{"compound": "Al2MoMgB8", "space_group": "P6/mmm", "method": "r2SCAN", "formation energy [eV per atom]": -0.19}
{"compound": "ReAlSi", "space_group": "I4mm", "method": "HSE06", "formation energy [eV per atom]": -0.60}